DFT results

DD-RSH-CAM predicts that an oxygen monovacancy in monoclinic GaAlO3 (crystallographic site 4i, (x, y, z) = (0.5, 0, 0.24)) (remark: further charges may be stable) has a transition level above valence band (+2/0) of 3.33 eV and a transition level below conduction band (+2/0) of 3.69 eV.